Q: What does r²SCAN give for CaZr2Rh3 (space group P4/mmm)?
A: The worst-axis ρ_0λ is 18.4 ×10⁻¹⁶ Ω m².

Task: estimate the HSE result for NaEuAs2O7 (space group C2).
Answer: calculated direct band gap 3.85 eV

Task: estimate the r²SCAN+U result for MnBe2SrF8 (space group C2/m).
Answer: electron effective mass along a direction 15° from [101] 0.59 m₀, conduction-band effective mass along b 0.60 m₀ and electron effective mass along a direction 18° from [10−1] 0.63 m₀

Q: What does r²SCAN+rVV10 give for C6Te2F12 (space group P21/c)?
A: The Bader partial charge averaged over C sites is 1.11 e, the Bader partial charge averaged over Te sites is 0.73 e and the Bader partial charge averaged over F sites is -0.68 e.

Task: estimate the r²SCAN result for Al3Zn8Ca3 (space group Immm).
Answer: formation enthalpy -0.29 eV atom⁻¹

Q: What does r²SCAN give for V2ZrBaO8 (space group P-3m1)?
A: The band gap pressure coefficient is 12.9 meV/GPa, the calculated bandgap volume deformation potential α_V is -0.88 eV, the calculated direct band gap deformation potential ∂E_g,dir/∂ln V is -0.88 eV and the bulk modulus (K) is 68.5 GPa.

Q: What does r²SCAN give for BiAu4Y (space group P6/mmm)?
A: The occupation n_6p per Bi atom is 3.3 and the bismuth 6p band centre (filled states only, Fermi level at zero) is -3.40 eV.

Task: estimate the r²SCAN result for Hf2TiCu2Zn5 (space group P4/mbm).
Answer: mean Bader basin volume V_Bader of Hf 15.4 Å3, mean Bader basin volume V_Bader of Ti 12.5 Å3, mean Bader basin volume V_Bader of Cu 14.4 Å3 and mean Bader basin volume V_Bader of Zn 16.0 Å3

Task: estimate the r²SCAN+rVV10 shifted to the HSE06 gap result for CsCuBr3 (space group C2221).
Answer: calculated absorption threshold measured from the band-gap energy 0.03 eV, threshold energy for direct absorption of 10 per micrometer 1.93 eV, direct-transition absorption coefficient α(589 nm) 38 per μm and ideal solar cell efficiency for a 0.5 μm thick absorber with direct absorption only 26.2 %

Q: What does r²SCAN+rVV10 give for C16H16N4O6S2 (space group P-1)?
A: The occupation n_2p per N atom is 3.6, the centroid of the occupied N 2p PDOS (E_VBM = 0) is -6.88 eV, the occupation n_3p per S atom is 1.5 and the centroid of the occupied S 3p PDOS (E_VBM = 0) is -6.90 eV.

Task: estimate the r²SCAN result for α-beryllium hydride.
Answer: C11 50.2 GPa, C12 2.0 GPa, C13 3.0 GPa, C22 73.8 GPa, C23 13.4 GPa and C33 94.7 GPa

Q: What does r²SCAN+U give for InMgCeBr6 (space group P-31c)?
A: The electric field gradient (EFG) V_zz at magnesium nuclei is -0.106 ×10²¹ V/m², the (V_xx − V_yy)/V_zz at the Mg site is 0.00, the magnitude of the Mg quadrupole coupling constant is 0.509 MHz, the position of the highest-frequency peak in the magnesium NQR spectrum is 0.153 MHz, the electric field gradient (EFG) V_zz at indium nuclei is -0.67 ×10²¹ V/m² and the (V_xx − V_yy)/V_zz at the In site is 0.00.